Calculated properties

ZnInAsTe in R3m, (11-20) surface; r2SCAN+rVV10; ionisation energy: 5.26 eV
Ca2GaSbS5 (011) surface in Pnma, No. 62; r2SCAN+rVV10; ionisation energy: 5.08 eV